Simulation summary

hafnium copper silicide (HfCuSi2) (space group P4/nmm), (001)-plane biaxial strain: +1.2%; HSE06; atomic volume 15 Å^3/atom
niobium tungsten tantalum carbide (Nb2WTaC4) (space group Cm); PET-OMat-S (machine-learned potential); arithmetic mean of the Voigt and Reuss shear moduli 144.8 GPa; modulus of elasticity (Hill average) 373.6 GPa; Voigt-Reuss-Hill Poisson ratio ν_VRH 0.290; longitudinal sound velocity vl (polycrystalline) 6.698 km/s; polycrystalline shear wave velocity 3.645 km/s; elastic-constant Debye temperature TD 537.9 K
ordered SnS1.5Te0.5 (space group P3m1); r2SCAN+rVV10; mean density of states in a window of roughly ±0.2 eV centred on EF 0.212 states/eV per atom
Ga2Te2BrI (space group Cm); r2SCAN+D3(BJ); ΔEf -0.7 eV/atom